1. AlRu (space group Pm3̄m, cubic), rhodium dopant on an aluminum site (Rh_Al): optB86b-vdW on r²SCAN geometries (remark: not checked against measurements) dissolution energy of Rh with elemental bulk Rh and Al as reference states 2.17 eV
2. nitrogen-doped t-HfO₂ (P42/nmc), anion-site dopant fraction 3.12%, compensating oxygen-vacancy fraction 1.56% of O sites, constrained to polar-phase (001) (ε_biaxial = -2%), own most stable orientation, Hf₃₂O₆₁N₂ per cell: r²SCAN+rVV10 (remark: the tetragonal cell is distorted, and is tetragonal only on average) CN_eff(Hf) 6.6, mean bond distance of Hf to its bonded neighbours 2.125 Å, CN_eff(O) 3.4, mean bond distance of O to its bonded neighbours 2.127 Å, CN_eff(N) 3.9, mean bond distance of N to its bonded neighbours 2.143 Å
3. OH-terminated anatase TiO₂(001) with 4.7 terminal OH groups per nm², reaction O-H* + Ti(OEt)4 → O-Ti(OEt)3* + EtOH (first ligand exchange), A = 1.28 nm² per surface cell: HSE06-D3(BJ)//r²SCAN+rVV10 (remark: r2SCAN+rVV10 missed its lab check on barriers; no saddle was found; other bonds change too; the barrier from the intact adsorbed state is unknown; the path ends above the lowest product, and the step's own rise may be far lower; the path is probably at a poor site) ΔE‡_overall, largest rise from any state to a subsequent one, desorption step included 0.50 eV
4. amorphous In-Ga oxide (In:Ga = 1:2), O atom (bonded to 3 Ga; 2.96 Å from the defect) at an O vacancy holding two H (charge +2; as one H on metal and a hydroxyl; the missing O was bonded to 3 Ga; nearest metals Ga at 1.8 Å, Ga at 2.3 Å, Ga at 2.7 Å, Ga at 3.0 Å and Ga at 3.0 Å): r2SCAN (remark: such values missed their lab check; a learned potential made the glass) ¹⁷O C_Q 6.52 MHz, EFG tensor asymmetry 0.26
5. Ge, substitutional beryllium atom (Be_Ge), at the measured lattice, charge -2, Td symmetry, atom: the defect's Be, with 4 Ge as neighbours: r2SCAN largest eigenvalue of the on-site force-constant matrix (all other atoms held fixed) 8.71 eV/Å², second-largest eigenvalue of the single-atom Hessian (all other atoms frozen) 8.70 eV/Å², minimum principal value of the onsite force-constant tensor Φ_ii (all other atoms clamped) 8.67 eV/Å²
6. [Ba(C₃H₂O₄)(OH)(H₂O)₅]⁻(aq), distorted capped trigonal prismatic, singlet, ligand bound by 1 carboxyl O; ligand, in any protonation state: malonate: B3LYP-D4/C-PCM with no outer waters O–H bond length for the most positively charged H 0.970 Å, zero-point energy 476.3 kJ mol⁻¹, CN(Ba) 7
7. the aqueous equilibrium [As(C2H4NO2)(OH)5]⁻ + C2H5NO2 ⇌ [AsO(C2H4NO2)2(OH)2]⁻ + 2 H2O, ligand, in any protonation state: glycinate: DLPNO-CCSD(T)/CBS//B3LYP-D4 plus ωB97M-V/SMD solvation with no outer waters (remark: not checked against measurements, and ωB97M-V/SMD's mean absolute error on binding constants is 9.3 log units) base-10 logarithm of the equilibrium constant at 25 °C 1.9
8. a-In-Ga-O (cation ratio In:Ga = 1:5), O atom (bonded to 1 In and 2 Ga; 3.04 Å from the defect) at interstitial H (charge +1; as a hydroxyl; nearest metals Ga at 2.4 Å, Ga at 2.5 Å, Ga at 2.7 Å, Ga at 2.7 Å and In at 3.5 Å): r2SCAN (remark: not checked against measurements; a learned potential made the glass; includes a lasting rearrangement of the glass; without the cell's charged background, about 0.2 eV higher per unit of positive charge; with the core hole its sign may differ) initial-state O 1s binding energy relative to the average for oxygen in the defect-free film -0.02 eV, initial-state O 1s core-level shift (CLS) from the same atom's binding energy in the pristine structure 0.45 eV